Formula	Symmetry	Functional	Remark	E_f [eV/atom]	observed
epsilon-TaN	P-62m	DFT (PBE)	doubtful: it includes the strain energy of another functional's geometry	-1.37	TaN (phase not stated): formation enthalpy -252.3 kJ/mol (298 K)
HfZrO4	P2_1	DFT (PBE)	doubtful: it includes the strain energy of another functional's geometry	-3.50	-
CeLaAl2Si2	Imm2	DFT (PBE)	-	-0.63	-
Cd4ZnTe5	Imm2	DFT (PBEsol)	doubtful: it includes the strain energy of another functional's geometry	-0.29	-